First-principles data

SiO₂(101) (α-cristobalite, single SiOH: 4.9 nm⁻²), surface O atom (bonded to Si, and to B of the adsorbate; 0.3 Å below the adsorbate-free surface's top heavy atom) beside the adsorbed product of the step O-H* + BCl3 → O-BCl2* + HCl, adsorption density 0.61 nm⁻² | r2SCAN on r2SCAN+rVV10 geometries (remark: the product may have lower forms) | Bader charge on O in the ground state -1.61 e | net Bader charge of the core-ionized oxygen atom, core-hole charge included -0.92 e